crystal	symmetry	system	method	harmonic vibrational frequency (64-site supercell, single k-point) [1/cm]
diamond cubic Si	Fd-3m	B on Si's site next to interstitial Cr, charge +1, Cs but nearly C3v symmetry, local vibrational mode: the 2nd highest of 2	PBEsol at r²SCAN's lattice	538